crystal & space group & system & theory & remark & result \\
\hline
monoclinic VPd$_{6}$Au$_{2}$ & C2/m & - & HSE06 & - & calculated E$_{gap}$ 0.0 eV \\
SrSn5Te6 & C2/m & - & r2SCAN & - & m$_{e}$* 0.14 m0 \\
monoclinic Hg$_{2}$Zn$_{3}$S$_{4}$Se & Cm & - & r2SCAN & - & calculated minimum direct energy gap 1.047 eV \\
Rb2PdSe2 & Immm & - & LDA & - & calculated minimum direct energy gap 1.238 eV \\
(100)-oriented orthorhombic Cs$_{3}$AuGe$_{4}$ surface & Pmmn & film 10.7 angstroms in thickness & LDA & - & electron affinity χ 2.5 eV \\
(101)-oriented tetragonal Rh$_{5}$Ni$_{4}$ surface & I4/mmm & film 13.2 angstroms in thickness & r2SCAN+rVV10 & - & work function φ 4.8 eV \\
L12 TiPt$_{3}$ & - & Y incorporated on the Pt sublattice, on 1 of 24 sublattice sites & r2SCAN & - & unit cell dimension a 3.950 Å; average bond length at the dopant site (12 nearest neighbors) 2.870 Å; ΔV/V (per-atom volumes) 2.245 % \\
InSbSe2 & R-3m & (10-10) surface, 7.2 Å film & HSE06 & - & electron affinity χ 4.0 eV \\
tetragonal Sr$_{2}$NiPt$_{3}$Ge$_{4}$ & P$\bar{4}$m2 & - & r2SCAN & - & unit cell dimension a 4.359 Å; lattice parameter c 10.10 Å; crystal density 9.602 g/cm³; mean nearest-neighbour distance 2.675 Å; mean interatomic distance between germanium and its 4 nearest neighbouring atoms 2.512 Å \\
(100)-oriented monoclinic La$_{2}$Rh$_{2}$In$_{3}$ surface & C2/m & film 9.4 angstroms in thickness & N12 & doubtful: it includes the strain energy of another functional's geometry & E$_{surf}$ 1.0 J/m2 \\
cubic BaPt$_{4}$In & F$\bar{4}$3m & neutral vacancy on the Pt sublattice, 24 atoms per supercell, pure elements as reference & HSE06 & doubtful: it includes the strain energy of another functional's geometry & ΔE$_{f}$ 1.8 eV \\
rock salt InAs & - & Pb incorporated on the In sublattice, on 1 of 16 sublattice sites & LDA & doubtful: it includes the strain energy of another functional's geometry & energy of substitution 0.1 eV \\
trigonal Ag$_{3}$In$_{4}$Sn & P3m1 & neutral In on the Sn site, 32 atoms/cell & r2SCAN+SOC & doubtful & near-Fermi-level density of states (DOS, window half-width ≈ 0.4 eV) 0.341 states/eV per atom \\
(10$\bar{1}$0)-oriented hexagonal ZrNiGe surface & P6$_{3}$mc & film 10.6 angstroms in thickness & HSE06 & - & work function φ 4.7 eV \\
tetragonal CoNi$_{6}$Cu & P4/mmm & neutral Co on the Ni site (next to 4 Co and 8 Ni), 32 atoms per supercell, pure elements as reference & r2SCAN+rVV10 & - & ΔE$_{f}$ 0.0 eV \\
monoclinic Bi$_{2}$S$_{3}$O$_{12}$ & C2/c & As incorporated on the O sublattice (site 1 of 6), on 1 of 24 sublattice sites & PBEsol & - & unit cell dimension a 17.60 Å; b-axis lattice constant 6.810 Å; lattice parameter c 8.322 Å; average distance from the dopant site to its nearest neighbor 2.259 Å; ΔV/V (per-atom volumes) 1.986 % \\